ScVP2O8 (space group C2/m, no. 12), neutral oxygen monovacancy (v_O) (site 3 of 3), 36 atoms/cell / r²SCAN+D3(BJ) / net spin moment of the cell: 6 μB / largest spin moment on one atom: 1.615 μB
Ag2Cr2SiS6 (space group C2/m), I substituting for S (3-fold site), 1 in 18 / SCAN+rVV10 (remark: not the ground state) / net spin moment of the cell: 17 μB / largest spin moment on one atom: 2.849 μB
NaLaHf2O6 (space group Imm2, no. 44), niobium at the hafnium position (Nb_Hf), substitution level 1/8 / DFT-PBEsol (remark: doubtful: the moment doesn't fit the electron count, so bands are partly filled on this k-mesh) / net spin moment of the cell: 0.778 μB / largest spin moment on one atom: 0.301 μB
zinc aluminate spinel (space group Fd-3m, no. 227), silver at the aluminum position (Ag_Al), x_Ag = 6.25% / DFT (r2SCAN) / net spin moment of the cell: 2 μB / largest spin moment on one atom: 0.769 μB
scheelite-type strontium molybdate (space group I41/a, no. 88), vanadium at the strontium position, substitution level 1/8 / BEEF-vdW / net spin moment of the cell: 3.001 μB / largest spin moment on one atom: 2.570 μB
berndtite (tin disulfide) (space group P-3m1, no. 164), nitrogen at the sulfur position (N_S), substitution level 1/18 / r²SCAN+D3(BJ) / net spin moment of the cell: 0.999 μB
GaAl2BN4 (space group I-4, no. 82), zinc at the gallium position (Zn_Ga), substitution level 1/5 / DFT (r2SCAN) / net spin moment of the cell: 1 μB / largest spin moment on one atom: 0.113 μB
Fr2PdBr6 (space group Fm-3m, no. 225), neutral francium monovacancy (V_Fr), 36 atoms/cell / DFT (LDA) (remark: doubtful) / net spin moment of the cell: 0.997 μB
CsInF3 (space group R-3, no. 148), neutral fluorine monovacancy (V_F), 30 atoms/cell / DFT (r2SCAN) / net spin moment of the cell: 1 μB / largest spin moment on one atom: 0.142 μB
BaTl2S2 (space group R-3m, no. 166), cadmium at the thallium position (Cd_Tl), substitution level 1/14 / rVV10 / net spin moment of the cell: 1 μB / largest spin moment on one atom: 0.171 μB
In4Ga2PAs5 (space group C2), Ti substituting for In (next to 3 As and 1 P), 1 in 12 / MS-B86bl / net spin moment of the cell: 0.973 μB / largest spin moment on one atom: 0.808 μB
Ag5InF8 (space group I-4, no. 82), neutral silver monovacancy (V_Ag) (4-fold site), 28 atoms/cell / DFT (LDA) / net spin moment of the cell: 1 μB / largest spin moment on one atom: 0.435 μB
ε-FeSi (space group P213), Zn substituting for Si, 1 in 16 / DFT (r2SCAN) (remark: doubtful: the moment doesn't fit the electron count, so bands are partly filled on this k-mesh) / net spin moment of the cell: 19.56 μB / largest spin moment on one atom: 1.851 μB
NbMnPt14 (space group P4/mmm, no. 123), neutral platinum monovacancy (V_Pt) (site 2 of 5), 32 atoms/cell / DFT-PBEsol (remark: doubtful) / net spin moment of the cell: 7.584 μB
AgNCO (space group R-3, no. 148), neutral carbon monovacancy (V_C), 24 atoms/cell / DFT (r2SCAN) / net spin moment of the cell: 2 μB / largest spin moment on one atom: 0.497 μB
Rb2TeCl2Br4 (space group I4/m, no. 87), antimony at the tellurium position (Sb_Te), substitution level 1/4 / DFT (r2SCAN) / net spin moment of the cell: 1 μB / largest spin moment on one atom: 0.183 μB
Mg2GaPN4 (space group Pmn21), Hg substituting for Ga, 1 in 4 / r²SCAN+D3(BJ) / net spin moment of the cell: 1 μB / largest spin moment on one atom: 0.308 μB
6H-BaFeO3, arsenic at the iron position (As_Fe) (site 2 of 2), substitution level 1/6 / hybrid DFT (HSE06) / net spin moment of the cell: 17 μB / largest spin moment on one atom: 4.119 μB
ilmenite-type zinc metatitanate, vanadium at the zinc position, substitution level 1/14 / AK13 / net spin moment of the cell: 2.996 μB / largest spin moment on one atom: 2.517 μB
Fr2AsP2 (space group Fmmm, no. 69), neutral francium monovacancy (V_Fr) (8-fold site), 30 atoms/cell / r²SCAN+rVV10 / net spin moment of the cell: 0.976 μB / largest spin moment on one atom: 0.054 μB
Na6CoSe4 (space group P63mc, no. 186), neutral selenium monovacancy (V_Se) (7-fold site), 44 atoms/cell / DFT-PBEsol (remark: doubtful: the moment doesn't fit the electron count, so bands are partly filled on this k-mesh) / net spin moment of the cell: 10.11 μB / largest spin moment on one atom: 2.101 μB
Ag2WSe4, niobium at the tungsten position (Nb_W) in a sheet, substitution level 1/4 / DFT-PBEsol (remark: doubtful) / net spin moment of the cell: 0.500 μB / largest spin moment on one atom: 0.049 μB
AlNbO4 (aluminum niobate) (space group F-43m, no. 216), neutral niobium monovacancy (V_Nb), 24 atoms/cell / SCAN / net spin moment of the cell: 5 μB / largest spin moment on one atom: 0.711 μB
fergusonite yttrium niobate, scandium at the niobium position (Sc_Nb), substitution level 1/4 / DFT-PBEsol / net spin moment of the cell: 1.994 μB / largest spin moment on one atom: 0.487 μB